The ligand transfer Cl* + CF3COOH → CF3COO* + HCl, which hands CF3COO to a top Mg atom (originally bonded to 5 Cl) on MgCl2 surface with (10-14) orientation (1.56 nm^2 surface supercell) was studied in r2SCAN+rVV10, where its O-Mg distance at the transition state (a bond that the reaction forms) equals 2.05 Å, its H-Cl distance at the transition state (a bond that the reaction forms) equals 1.38 Å, its H-O distance at the transition state (a bond that the reaction breaks) equals 1.49 Å, its Cl-Mg distance at the transition state (a bond that the reaction breaks, shorter of two) equals 2.63 Å, its Cl-Mg distance at the transition state (a bond that the reaction breaks, longer of two) equals 3.01 Å and its lower bound on the transition state's imaginary frequency equals 84 cm-1.